Computed values

Formula, Symmetry, System, Method, Remark, Result
"bare Ge(100), with buckled dimers (p(2×2))", -, "C atom (in C4H10N; bonded to 2 H, N and C; one of 2 alike) of the adsorbed product of the step SiH2(NEt2)2 → SiH2(NEt2)* + NEt2*, coverage 0.78 per nm²", HSE06 ΔSCF on r2SCAN+rVV10 geometries, not checked against measurements; the product may have lower forms, "C 1s binding energy shift relative to gas-phase SiH2[N(C2H5)2]2 (C bonded to 2 H, N and C) -1.05 eV"
monoclinic HfO2, P21/c, "Sc on Hf's site next to a vacancy of O, charge -1, on the O site with 4 Hf at 2.14 to 2.25 Å", r2SCAN, "such values missed their lab check, which had only other elements; the frozen core may make Hf's shifts 10 to 20% too large", initial-state Hf 4f core-level binding energy shift relative to the pristine crystal for an atom 2.6 Å from the defect center -0.52 eV; initial-state Hf 4f core-level binding energy shift relative to the pristine crystal for an atom 2.7 Å from the defect center -0.56 eV; initial-state Hf 4f core-level binding energy shift relative to the pristine crystal for an atom 3.0 Å from the defect center -0.33 eV; initial-state Hf 4f core-level binding energy shift relative to the pristine crystal for an atom 3.4 Å from the defect center -0.30 eV
amorphous phase of GeS₂, -, "one HCl molecule, lowest-energy solute site in one amorphous cell, centred 2.92 Å from the nearest atom of the solute-free host, minimum solute–host separation r(H–S) = 2.12 Å", rev-vdW-DF2 on r2SCAN+rVV10 geometries, "not checked against measurements; a learned potential made the glass; for the intact gas, which may also react with the glass", E(host + dissolved gas) − E(host) − E(free gas) -0.34 eV
AlN, P63mc, "Ni on Al's site at the threading screw (c-type) dislocation, Burgers vector [0001], line along [0001], lowest core structure found, one defect per 10.0 Å of line", r2SCAN, -, "shortest interatomic distance to Ni at the core in charge state -1 1.92 Å; Loewdin partial charge of the nickel atom at the dislocation core, for overall defect charge -1 0.94 e; distance of the lowest-energy site from the dislocation core centre, charge state -1 1.5 Å; excess Voronoi cell volume in the defect-free core at its preferred segregation site (charge state -1) 3.8 %"
amorphous Al₂O₃ with 7.2 OH groups/nm², -, "Si atom (bonded to 3 O and C) of intact adsorbed SiPh(OMe)3, surface coverage 0.45 nm⁻²", PBEsol ΔSCF on r2SCAN+rVV10 geometries, "its lab check passed, but had no case like this; one small patch, and a learned potential made the glass; the surface is metastable, as it has a lower form", "Si 2p3/2 core-level binding energy (CLBE, from the surface's pre-adsorption vacuum level, aligned to one measured peak) 107.66 eV"
bilayer of H-MoSeTe (Te-Mo-Se from the bottom) on H-MoSeTe (Se-Mo-Te from the bottom) in AbA AcA stacking, -, "site letters run upward through the stack, cations lowercase and anions uppercase", rev-vdW-DF2, not checked against measurements; sensitive to the choice of valence shells, E − E(AbA BaB) 91.49 meV per unit cell; vertical distance between the nearest atomic planes of adjacent layers 4.140 Å
acid ionization reaction C₄H₅O₅⁻(aq) ⇌ H⁺(aq) + C₄H₄O₅²⁻(aq), -, "ligand, in any protonation state: L-malate", ωB97M-V/C-PCM//B3LYP-D4 with no outer waters and a literature proton hydration energy, the same calculation in ωB97M-V/SMD missed its lab check, ionisation constant pKa at 25 °C 9.7
pristine (0001) facet of β-phase Si₃N₄, -, "surface Si atom (bonded to 3 N, and to O of the adsorbate; 0.3 Å below the adsorbate-free surface's top heavy atom) beside intact adsorbed dicobalt hexacarbonyl tert-butylacetylene, surface coverage 0.67 nm⁻²", PBEsol ΔSCF on r2SCAN+rVV10 geometries, "its lab check passed, but had no case like this; the surface is metastable, as it has a lower form; partly dissociated, with a bond stretched by over 18%; at best metastable, as a reacted form is lower; a bond of the surface opens", "Si 2p3/2 core-level binding energy (CLBE, from the surface's pre-adsorption vacuum level, aligned to one measured peak) 107.41 eV; Si 2p3/2 core-level shift with respect to the substrate line 0.69 eV"
MoC, P-6m2, Au on Mo's site, r2SCAN, -, Au Bader charge 0.05 e; magnetic moment on the Au atom 0 Bohr magnetons; defect relaxation volume 3.3 Å³; d_min(Au-C) 2.33 Å; d_min(Au-Mo) 2.80 Å
AlAs, F-43m, "under a constant hydrostatic pressure of 4 GPa, in shear on (111) along [11-2], other stresses relaxed, stress and strain counted from the hydrostatic state", r2SCAN, -, strain enthalpy ΔH at shear strain γ = 21% 82.4 meV atom⁻¹; strain enthalpy ΔH at shear strain γ = 24.5% 107.0 meV atom⁻¹; strain enthalpy ΔH at shear strain γ = 28% 133.4 meV atom⁻¹; strain enthalpy ΔH at shear strain γ = 31.5% 161.2 meV atom⁻¹; strain enthalpy ΔH at shear strain γ = 35% 189.6 meV atom⁻¹; strain enthalpy ΔH at shear strain γ = 38.5% 218.3 meV atom⁻¹
gaseous ReO(NMe2), -, name: (dimethylamido)oxorhenium, G0W0@ωB97X-D3(BJ)//ωB97X-D3(BJ), not checked against measurements, "EB of occupied level 1 (numbered from the HOMO, degenerate levels grouped) 7.0 eV; EB of occupied level 2 (numbered from the HOMO, degenerate levels grouped) 8.2 eV; EB of occupied level 3 (numbered from the HOMO, degenerate levels grouped) 8.3 eV; EB of occupied level 4 (numbered from the HOMO, degenerate levels grouped) 8.7 eV; EB of occupied level 5 (numbered from the HOMO, degenerate levels grouped) 10.0 eV; EB of occupied level 6 (numbered from the HOMO, degenerate levels grouped) 10.5 eV"
interstitial H near the interface of amorphous HfO2 on amorphous In2O3, -, "0.9 Å into the amorphous In2O3 from interface 1, bonded to 1 O at charge +1, bonded to 1 In at charge -1", HISS, one site in one model; one charge is only metastable; its depth differs with its charge; the same calculation in HSE06 missed its lab check, +1/-1 trap level above the valence band edge of amorphous In₂O₃ 4.19 eV